First-principles data

According to DFT-PBEsol, Cl on S's site next to interstitial H in 2H-WS2 in P63/mmc (2H polytype, at the measured lattice, charge 0, Cs symmetry, local vibrational mode: the 3rd highest of 6, a bend or wag of H across its bonds to W and Cl) has a harmonic frequency ω of 597 cm-1. At the ωB97X-D3(BJ) level, the protolytic elimination of CH4 from Ti(CH3)Cl3 + HCOOH to form Ti(HCOO)Cl3 in the gas phase shows a new Ti–O bond length in the first product of 2.00 Å, a Mayer bond order between the newly bonded Ti and O atoms in the first product of 1.17, a Hirshfeld atomic charge of titanium in product 1 of 0.47 e, a length of the newly formed H–C bond in the second product of 1.10 Å and a MBO of the newly formed H–C bond in product 2 of 1.00. At the HSE06 ΔSCF level, an O atom (bonded to 3 In at 2.16 to 2.39 Å and 1 Hf at 2.19 Å; 4.6 Å from the defect's centre; 1.1 Å into the amorphous In3GaZn2O8 from the interface) at an O vacancy (charge 0; 0.5 Å into the amorphous In3GaZn2O8 from the interface) in a stack of amorphous HfO2/amorphous In3GaZn2O8 heterostructure (remark: atoms' shifts narrowly missed their lab check; one small model of the interface) shows an E_B(O 1s, with defect) − E_B(O 1s, same atom without defect) of 0.08 eV. According to RPBE-D3//r2SCAN+rVV10, GaMe3 adsorbed on bare monoclinic WO3(001) (undissociated, 0.92 molecules/nm²) (remark: not checked against measurements; at best metastable, as a reacted form is lower in r2SCAN+rVV10) has an E_ads (negative for stable adsorption) of -0.61 eV. According to r2SCAN molecular dynamics, the As PKA in aluminum arsenide (AlAs) in F-43m (17.2 eV transferred to an atom coordinated to 4 Al, single event, 144 atoms per cell, 0 K, initial momentum along [0.75 0.4 1], 54° off the direction to a bonded atom, As lying 3.8 Å downrange at a lateral offset of 1.4 Å) has a kinetic energy of the primary knock-on atom at 60.27 fs of 3.94 eV, a kinetic energy of the primary knock-on atom at 92.13 fs of 2.12 eV, a kinetic energy of the primary knock-on atom at 134.41 fs of 1.11 eV, a kinetic energy of the primary knock-on atom at 201.93 fs of 1.04 eV, a kinetic energy of the primary knock-on atom at 304.2 fs of 0.12 eV and a kinetic energy of the primary knock-on atom at 450.29 fs of 0.05 eV. According to PBE0-D3(BJ)//ωB97X-D3(BJ), the gas-phase dissociation MgPhCl → MgPh + Cl (remark: not checked against measurements) has a bond strength (BDE, 0 K) of 4.69 eV. At the DFT-r2SCAN level, (100) cleavage through a layer of interstitial H in Cu in Fm-3m (hydrogen sheet concentration 3.92/nm², equivalent to 1 in every 4 primitive planar cells, neutral supercell, split at an interlayer distance of 1.79 Å) shows a tensile stress across the cleavage plane when rigidly opened by 0.25 Å of 16.6 GPa, a tensile stress across the cleavage plane when rigidly opened by 0.45 Å of 21.1 GPa, a tensile stress across the cleavage plane when rigidly opened by 0.55 Å of 21.5 GPa, a tensile stress across the cleavage plane when rigidly opened by 0.65 Å of 21.2 GPa, a tensile stress across the cleavage plane when rigidly opened by 0.9 Å of 18.4 GPa and a tensile stress across the cleavage plane when rigidly opened by 1.4 Å of 11.5 GPa. According to r2SCAN+rVV10//rev-vdW-DF2, breakdown of CHCHCCH(O)CH2CHCC already adsorbed on rhodium (100) into CHCHCCHO* and CH2CHCC* (remark: not checked against measurements) has a reaction energy with each species adsorbed separately of -0.99 eV. At the r2SCAN + T-matrix and Boltzmann transport level, a vanadium-for-Al substitution in α-Al2O3 (q = +2, defect density 1×10²⁰ cm⁻³, without phonon-carrier scattering) (remark: this method missed its lab check on dopants that give free carriers; the defect's scattering is probably a little low) shows a phonon thermal conductivity normal to the c-axis at room temperature of 31.9 W/m·K and a c-axis lattice thermal conductivity κ_L at room temperature of 33.3 W/m·K. According to r2SCAN+rVV10, B4 Al0.67Sc0.33N with 8.33% As occupancy of the anion site (fully relaxed, single Al32Sc16N44As4 SQS, single domain) (remark: this method missed its lab check) has a piezoelectric strain coefficient d33 of 10.3 pm/V, a piezoelectric strain coefficient d31 of -4.0 pm/V, a piezoelectric strain coefficient d15 of -2.8 pm/V and a substrate-clamped piezoelectric response d33,f along c of 6.80 pm/V. At the DFT-HSE06 level, an O vacancy near the interface of a HfO2 and SiO2 bilayer on Si(110), HfO2 outermost (interface 1: SiO2 on upper Si(110) face, distance into amorphous SiO2: 1.2 Å, nearest neighbors of site: 2 Si) (remark: one site in one model; one charge is only metastable; the defect moves or rebonds away from this site; this method missed its lab check; includes rebonding) shows an offset ΔQ of the potential energy minima in the configuration coordinate diagram, +2/0 of 21.2 amu^½ Å. At the DFT-r2SCAN level, Al_Si at the coincidence-site-lattice interface between Si-terminated NiSi2(111) and Ti-terminated TiN(111) (area per solute 0.88 nm², supercell with 7:12 surface cells, rotation angle 10.9°, in-plane strains in TiN of -2.8% and -2.8%) (remark: not checked against measurements; an idealized interface, with no sites tried inside the TiN) shows a lowest segregation energy, referenced to a substitutional site in bulk NiSi2 (negative values favour segregation) of 0.24 eV. At the PBEsol ΔSCF on r2SCAN+rVV10 geometries level, an O atom (in HO2; bonded to O, and to Hf of the surface) of reacted H2O2 (split into HO2 (on Hf) and H (on O)) on pristine (001) facet of m-HfO2 (θ = 0.95 nm⁻²) (remark: not checked against measurements; the surface is metastable, as it has a lower form; other products may be lower; less sure, as electrons probably drifted into a level that the hole pulls down) shows a BE(O 1s) − BE(O 1s of O bonded to H and O in gaseous H2O2) of -2.94 eV. According to r2SCAN on PBEsol geometries, random substitution of molybdenum by germanium in Mo in Im-3m (12.0 for every 100 atomic sites of the perfect crystal) has an electronic density of states at the Fermi energy, N(E_F) of 0.55 states/(eV atom). According to r2SCAN + T-matrix and Boltzmann transport, Au on C's site in 3C-SiC in F-43m (charge +2, 1 unpaired electron, no free-carrier scattering, 1e20 defects/cm³) (remark: this method missed its lab check on dopants that give free carriers; the defect's scattering is probably a little low; leaves out scattering by the defect's spin or reorientation; may not be converged in the phonon mesh; rough, as its electronic state depends on the k-points; its structure depends on the supercell's size) has a κ_L (300 K, defect IFC perturbation only) of 221 W/m·K. According to DFT-r2SCAN, Zr on Hf's site in HfC in Fm-3m has a q_Bader(Zr) of 2.01 e, a magnetic moment on the Zr atom of 0 μ_B, a defect relaxation volume of 1.1 Å^3 and a nearest Zr–C separation of 2.33 Å.